First-principles data

When a substrate-free HfO$_{2}$ film 6 cation layers thick, cut parallel to the ($\bar{1}$11) plane of the monoclinic P21/c crystal (bare, doped with 1 Al for Hf and 1 F for O per 44 Å² cell, dopants in the second cation layer) is calculated with r2SCAN+rVV10 (remark: not checked against measurements), the average effective coordination number (ECN) of aluminum atoms is 5.1, the mean distance from Al to its bonded neighbours is 1.910 angstrom, the average q$_{Bader}$(Al) is 2.52 e, the mean number of cations bound to F is 3, the mean distance from F to its bonded neighbours is 2.240 angstrom and the average q$_{Bader}$(F) is -0.82 e.